DFT results

compound  symmetry  method  vL (polycrystal) [km s⁻¹]  shear sound speed (polycrystalline) [km s⁻¹]  Debye temperature from elastic constants [K]  measured
NaSr2O6I  Fm-3m  DFT-PBEsol  5.574  3.163  438.7  -
SrPtIn  P2_13  PET-OMat-S (machine-learned potential)  2.919  1.296  140.8  -
Hf2TiSiGe  Pmc2_1  DFT-PBEsol  5.376  3.198  408.7  -
Ta4InSe4S4  F-43m  PET-MAD-S 1.6 (machine-learned potential)  3.484  1.597  190.2  -
Zr4Ni8AlGaSb2  C2/m  DFT-PBEsol  5.666  2.993  404.9  -
ZnCdSe4  P21/c  DFT-PBEsol  3.937  1.976  235.3  -
V2Ti2O7  C2/m  DFT-PBEsol  7.122  3.469  508.2  -
Zr4Rh4Sb3As  P-43m  DFT-PBEsol  5.368  2.823  347.0  -
TiMo3W2PtAl  Pm  DFT-PBEsol  5.604  2.935  394.4  -
RuZn3Cd3  C2/m  DFT-PBEsol  4.320  2.255  289.6  -
Mg8SiSn3  Pm-3m  DFT (LDA)  5.130  2.974  341.4  -
fluorite-type BaF2  -  PET-MAD-S 1.6 (machine-learned potential)  4.488  2.404  295.6  longitudinal speed of sound 4.35 km/s (fluorite, polycrystal), transverse speed of sound 2.284 km/s (fluorite, 298 K, Hill average, pulse superposition), Debye temperature 282 K (cubic)
ScIr2Co  C2/m  DFT-PBEsol  5.132  2.755  380.8  -
Rb3SF  Pm-3m  DFT-r2SCAN  3.483  1.950  208.3  -
Pt2Fe3Si2  C2/m  DFT-r2SCAN  4.754  2.243  319.0  -
La2CuNiRu2Ge4  C222  DFT-PBEsol  4.755  2.503  319.1  -
MgS  F-43m  PET-OMat-S (machine-learned potential)  6.338  3.107  364.8  -
La4Zn4Al3In  Pm  DFT-PBEsol  4.239  2.516  292.7  -
Sr2Ca2MgIn3  R3m  DFT-PBEsol  3.696  2.156  228.9  -
Sc4Ni4GaSi3  P2/m  DFT-PBEsol  6.723  3.812  523.4  -
ZnCdSn2O6  R3  DFT-PBEsol  6.175  3.207  468.3  -
Ca4MgCdP2As2  Cm  DFT-PBEsol  5.132  2.998  343.4  -
TaMoRhCo  Fmmm  DFT-PBEsol  5.445  2.607  362.3  -
K2VBr6  Fm-3m  PET-OMat-S (machine-learned potential)  2.219  1.064  111.7  -
Y2RuCo  Fm-3m  SevenNet-l3i5 (machine-learned potential)  3.956  1.649  206.4  -
Cs4BeAsP  R3m  DFT-PBEsol  2.501  1.335  129.8  -
TaV2N3  R32  DFT-PBEsol  8.419  5.095  800.5  -
Si4CSnGe2  Cm  DFT-PBEsol  5.784  3.153  390.3  -
Sc4Rh8Zn2InGe  C2/m  DFT-PBEsol  5.529  2.916  394.6  -
Sn2SiGe4C  Pm  PET-OMat-S (machine-learned potential)  4.506  2.539  296.7  -
TiRuIrAl  F-43m  MACE-MPA-0 (machine-learned potential)  6.173  3.300  452.7  -
Be2Zn2Te3S  Cm  DFT-PBEsol  4.410  2.443  285.6  -